Computed values

monoclinic Al8P5BiAs2 (space group #6)
functional: r²SCAN
volume: 22.3 Å³/atom